Computed values

rev-vdW-DF2 predicts that HfZrTiS2Se4 (Cm) (remark: doubtful: the cell and its end members may not have kept one structure) has an alloy formation enthalpy from the C2/m parent compounds Hf$_2$TiS$_2$Se$_4$ and Zr$_2$TiS$_2$Se$_4$ of 0.264 meV per atom.